Simulation summary

Crystal  Symmetry  Case  Functional  Remark  Result
isolated slab with 6 metal-atom layers built from bulk non-polar Pbcn HfO2 in the (100) orientation  -  orientation referred to a 4.9 Å × 5.7 Å × 5.2 Å cell, in-plane strain εxx = εyy = -3%, uncovered faces  r²SCAN+rVV10  not checked against measurements  in-plane stress along the cell's 5.05 Å edge (of the equally strained bulk crystal, positive if tensile) -6.23 GPa; in-plane stress perpendicular to the cell's 5.05 Å edge (of the equally strained bulk crystal, positive if tensile) -2.97 GPa; in-plane shear stress magnitude along the cell's 5.05 Å edge (of the equally strained bulk crystal) 0.00 GPa
InGaZnO₄  P2/m  Ga-site Tc, Ga and Zn ordered in rows, charge +3, spin 1/2, about Cs symmetry, nucleus: In with 6 O at 2.11 to 2.37 Å, 3.7 Å from the atom with the most spin, mean of 2 alike  r²SCAN on HSE06 geometries  -  net spin on the atom (in its Voronoi cell) 0.001 electrons
amorphous SiO2 film surface with an areal OH density of 4.1/nm²  -  reaction O-H* + Ru(EtCp)2 → O-Ru(EtCp)* + EtCpH (Ru(EtCp)2 = bis(ethylcyclopentadienyl)ruthenium) at a full inhibitor layer of CF3COOH (bound by CF3COOH + OH* → C2O2F3* + H2O; 3.4 per nm²), less one molecule per cell,, A = 1.45 nm², P = 10 Pa  transition-state theory on HSE06-D3(BJ)//r²SCAN+rVV10  not checked against measurements; an unconfirmed saddle; one patch of a glass that a learned potential made; the separated products may be too high; the slab has a lower form; with estimated vibrations  log10 of the net rate per site in s⁻¹, ignoring competing reactions (150 °C) -29.3; log10 of the net rate per site in s⁻¹, ignoring competing reactions (250 °C) -24.4; log10 of the net rate per site in s⁻¹, ignoring competing reactions (350 °C) -21.0
a-InGaZnO (In:Ga:Zn = 3:1:1)  -  In atom (bonded to 5 O; 2.97 Å from the defect) at interstitial H (charge -1; as a hydroxyl; nearest metals In at 2.7 Å, In at 2.8 Å, In at 2.9 Å, In at 3.0 Å and Zn at 3.1 Å)  r²SCAN  such values missed their lab check, which had only other elements; a learned potential made the glass; metals trap two of the electrons, and in HSE06 such forms are almost never as stable as charge +1; includes a lasting rearrangement of the glass  quadrupole coupling C_Q of ¹¹⁵In 70 MHz; field-gradient asymmetry η 0.78
interstitial H near the interface of monoclinic HfO2(001) on amorphous SiO2  -  1.5 Å into the amorphous SiO2 from interface 1, bonded to 1 O at charge +1, bonded to 1 Hf + 1 Si at charge -1  TASK  one site in one model; the same calculation in HSE06 missed its lab check  transition level above valence band of monoclinic HfO2 (+1/-1) 3.58 eV
isolated slab with 6 metal-atom layers built from bulk non-polar Pbcn Hf0.5Zr0.5O2 in the (100) orientation  -  (hkl) in the 4.9 × 5.7 × 5.2 Å cell setting, Hf/Zr ordered in alternate planes, in-plane εxx = εyy = -3%, no adsorbates  r²SCAN+rVV10  not checked against measurements; the film left that phase as it relaxed, and what it became depends on the search; the k-mesh can miss a band edge  ionisation energy (mean of both faces) 7.67 eV; electron affinity (mean of both faces) 3.65 eV; calculated band gap (counting any surface states) 4.02 eV
H-covered In0.5Ga0.5P(001)-2×2  -  reaction PH3(g) + H* → PH2* + H2(g) (exchange with a surface group; the molecule's H atom bonds to the surface group's H atom, and the rest of the molecule stays on the surface) at a surface P atom, one H on each dimer, 1.28 nm² cell  transition-state theory on r²SCAN+rVV10  not checked against measurements; one random arrangement of the alloy  log10 of the rate of crossing the barrier in s⁻¹ (from the gas at 1 Torr, per free site, 400 °C) -7.2; log10 of the rate of crossing the barrier in s⁻¹ (from the gas at 1 Torr, per free site, 550 °C) -5.4; log10 of the rate of crossing the barrier in s⁻¹ (from the gas at 1 Torr, per free site, 700 °C) -4.1; log10 of the rate constant of crossing the barrier in s⁻¹ (from the adsorbed state, 400 °C) -0.5; log10 of the rate constant of crossing the barrier in s⁻¹ (from the adsorbed state, 550 °C) 1.7; log10 of the rate constant of crossing the barrier in s⁻¹ (from the adsorbed state, 700 °C) 3.2
wurtzite BeO  P63mc  H on O's site, charge -1, H relaxed off the site, like an interstitial beside a vacancy, no free-carrier scattering, 1e20 defects/cm³  HSE06 (partly with r²SCAN force constants) + T-matrix and Boltzmann transport  the same calculation in r2SCAN missed its lab check on dopants that give free carriers; the defect's scattering is probably a little low  mean phonon-defect scattering rate from the force-constant change alone (3 THz) 1.9 ns⁻¹; mean phonon-defect scattering rate from the force-constant change alone (4 THz) 8.2 ns⁻¹; mean phonon-defect scattering rate from the force-constant change alone (6 THz) 96 ns⁻¹; mean phonon-defect scattering rate from the force-constant change alone (8 THz) 200 ns⁻¹; mean phonon-defect scattering rate from the force-constant change alone (12 THz) 140 ns⁻¹; mean phonon-defect scattering rate from the force-constant change alone (16 THz) 140 ns⁻¹
Cu2O(100) with 5.6 bridging OH per nm² (a model of copper's native oxide)  -  reaction CoCp(CO)2 → Co(C5H5)(CO)* + CO (CoCp(CO)2 = dicarbonyl(cyclopentadienyl)cobalt), 1.43 nm² cell  optB88-vdW//r²SCAN+rVV10  r2SCAN+rVV10 missed its lab check on barriers; a structure isn't fully relaxed  activation barrier (from the adsorbed state) 1.19 eV; transition-state energy (relative to the separated reactants) 0.36 eV
Ge  -  Ti substitutional (TiGe)  DD-RSH-CAM  an unsure finite-size correction; a charge may not be stable; this method missed its lab check on levels  zero phonon line (hole capture at charge -1) 0.53 eV
CH3NH(ads) → CH3(ads) + NH(ads) on mixed-terminated (Si/Ti) Ti5Si3(0001)  -  -  rev-vdW-DF2  not checked against measurements; the program warned about an electronic state  reaction energy (each species adsorbed separately) -1.99 eV
amorphous Si36O75H6 cell representing SiO2 with one OH per six silicon atoms  -  reaction Si-OH + HF → Si-F + H2O of one molecule with one Si-OH bond, scission of one typical 1.61 Å bond, first shell of attacked Si: 4 O, of departing O: 1 H + 1 Si, O-centered angle involving this bond 119°  transition-state theory on r²SCAN+rVV10  not checked against measurements; the glass is a bond-switching model; a higher saddle may lie on the way; no tunnelling or back reaction  log10 of the prefactor in s⁻¹ (including the zero-point term, 900 °C) 11.8